Computed values

According to HSE06 on r2SCAN geometries, a Ga atom (neighbours O at 1.87, 1.90, 1.96, 1.96 and 2.02 Å; nearest metal In at 2.95 Å; 4.26 Å from the defect) at interstitial H (charge 0; as H on metal; nearest metals Zn at 1.8 Å, Ga at 2.7 Å, Zn at 2.8 Å, Ga at 3.1 Å and Ga at 3.2 Å) in a-InGaZnO₄ obtained at a quenching rate of 3 K ps⁻¹ (remark: a learned potential made the glass; this form is never the stable one in HSE06) has a s-orbital spin population in the atom's PAW sphere of 0.000 electrons, a p contribution to the atom's net spin in its projector augmented-wave (PAW) sphere of 0.002 electrons and a local d spin magnetization in the PAW sphere of 0.001 electrons.